Computed values

Formula; Method; Remark; Result
isolated Rh atom on a suspended pristine 1H-MoTe₂ monolayer; HSE06+rVV10 on r2SCAN+rVV10 geometries; "not checked against measurements; a trap on the path costs more to leave"; out-of-plane migration barrier through the layer from the landing site 0.98 eV
single Ru atom on freestanding monolayer 1H-MoSe₂ with one Mo and its six coordinating Se atoms removed; rev-vdW-DF2 on r2SCAN+rVV10 geometries; "not checked against measurements; the empty opening is metastable; a trap on the path costs more to leave; leaving the opening costs more"; out-of-plane migration barrier through the layer from the landing site 0.70 eV
lone strontium (Sr) atom on free-standing monolayer hexagonal BN with a single B vacancy whose 3 surrounding atoms are O-substituted; r2SCAN+rVV10; not checked against measurements; out-of-plane migration barrier through the layer from the landing site 3.86 eV
one gallium atom on an unsupported 1H-phase WSe₂ monolayer with one selenium vacancy on the upper side; rev-vdW-DF2 on r2SCAN+rVV10 geometries; "not checked against measurements; assumes that the spin changes freely"; "through-sheet diffusion barrier from above, starting at the landing site 3.92 eV; ΔE‡ for upward passage through the sheet, relative to the landing site on the lower face 3.46 eV"
lone palladium (Pd) atom on free-standing pristine monolayer 1H-WSe₂, lattice stretched 4% in both in-plane directions; HSE06+rVV10 on r2SCAN+rVV10 geometries; not checked against measurements; out-of-plane migration barrier through the layer from the landing site 2.27 eV
one Ag atom on free-standing graphene with a divacancy; RPBE on r2SCAN+rVV10 geometries; "not checked against measurements; a trap on the path costs more to leave; leaving the opening costs more"; out-of-plane migration barrier through the layer from the landing site 0.46 eV
lone Cd atom on a substrate-free pristine 1T-SnS₂ single layer; RPBE on r2SCAN+rVV10 geometries; not checked against measurements; "out-of-plane migration barrier through the layer from the landing site 2.06 eV; through-sheet diffusion barrier from the deepest site 2.82 eV"
one Cr atom on free-standing monolayer 1H-MoS2 with two neighbouring empty S columns; HSE06+rVV10 on r2SCAN+rVV10 geometries; "not checked against measurements; assumes that the spin changes freely"; out-of-plane migration barrier through the layer from the landing site 2.43 eV
one Ni atom on free-standing monolayer h-BN with a single B vacancy, at 2% biaxial tension; r2SCAN+rVV10; "not checked against measurements; leaving the opening costs more"; out-of-plane migration barrier through the layer from the landing site 0.74 eV
single Al adatom on suspended graphene with a 555-777 divacancy (3 pentagons, 3 heptagons); rev-vdW-DF2 on r2SCAN+rVV10 geometries; not checked against measurements; out-of-plane migration barrier through the layer from the landing site 4.33 eV
Au adatom on a free-standing 1T-ZrS₂ monolayer with a nearest-neighbour S divacancy across the layer, one vacancy in the top and one in the bottom face; r2SCAN+rVV10; "not checked against measurements; the empty opening is metastable; leaving the opening costs more"; out-of-plane migration barrier through the layer from the landing site 1.27 eV
Au adatom on a free-standing 1H-WS₂ monolayer with two neighbouring V_S2 column vacancies, top and bottom S missing in each; r2SCAN+rVV10; not checked against measurements; out-of-plane migration barrier through the layer from the landing site 2.91 eV
V adatom on a free-standing 1T-HfS₂ monolayer with a nearest-neighbour S divacancy across the layer, one vacancy in the top and one in the bottom face; HSE06+rVV10 on r2SCAN+rVV10 geometries; not checked against measurements; out-of-plane migration barrier through the layer from the landing site 1.86 eV
single Re atom on freestanding graphene containing a 21.8° tilt grain boundary composed of 5-7 rings; HSE06+rVV10 on r2SCAN+rVV10 geometries; "not checked against measurements; assumes that the spin changes freely"; out-of-plane migration barrier through the layer from the landing site 3.51 eV
single Fe atom on freestanding monolayer 1H-MoS₂ with a V_Mo defect; r2SCAN+rVV10; "not checked against measurements; the atom falls into the opening, which then holds it; leaving the opening costs more"; out-of-plane migration barrier through the layer from the landing site 0.00 eV
one Au atom on free-standing graphene with a divacancy whose 4 rim atoms are replaced by O; rev-vdW-DF2 on r2SCAN+rVV10 geometries; not checked against measurements; out-of-plane migration barrier through the layer from the landing site 2.38 eV
single Bi atom on freestanding monolayer 1H-MoSe₂ with a V_Mo defect; RPBE on r2SCAN+rVV10 geometries; "not checked against measurements; a trap on the path costs more to leave; assumes that the spin changes freely; leaving the opening costs more"; out-of-plane migration barrier through the layer from the landing site 1.38 eV
lone rhodium (Rh) atom on free-standing monolayer hexagonal BN with a single B vacancy whose 3 surrounding atoms are O-substituted; rev-vdW-DF2 on r2SCAN+rVV10 geometries; "not checked against measurements; a trap on the path costs more to leave"; out-of-plane migration barrier through the layer from the landing site 1.33 eV
one Ag atom on free-standing monolayer 1H-MoS2 with two S vacancies, one in each face and as close as they can be, at 4% biaxial tension; HSE06+rVV10 on r2SCAN+rVV10 geometries; "not checked against measurements; assumes that the spin changes freely"; out-of-plane migration barrier through the layer from the landing site 1.39 eV
single W adatom on free-standing pristine graphene under 6% biaxial tensile strain; r2SCAN+rVV10; "not checked against measurements; assumes that the spin changes freely"; out-of-plane migration barrier through the layer from the landing site 1.83 eV
one indium atom on an unsupported 1H-phase WSe₂ monolayer with one selenium vacancy on the upper side; RPBE on r2SCAN+rVV10 geometries; not checked against measurements; "through-sheet diffusion barrier from above, starting at the landing site 6.15 eV; ΔE‡ for upward passage through the sheet, relative to the landing site on the lower face 5.50 eV"
single Ir atom on freestanding monolayer h-BN with one B vacancy; RPBE on r2SCAN+rVV10 geometries; "not checked against measurements; leaving the opening costs more"; out-of-plane migration barrier through the layer from the landing site 2.23 eV
isolated Ti atom on free-standing monolayer h-BN with a tetravacancy (one N and its 3 neighbours removed) whose 6 rim sites are occupied by O; r2SCAN+rVV10; not checked against measurements; out-of-plane migration barrier through the layer from the landing site 0.14 eV
one Pt atom on free-standing monolayer 1H-MoTe2 with two Te vacancies, one in each face and as close as they can be; RPBE on r2SCAN+rVV10 geometries; "not checked against measurements; a trap on the path costs more to leave; leaving the opening costs more"; out-of-plane migration barrier through the layer from the landing site 0.62 eV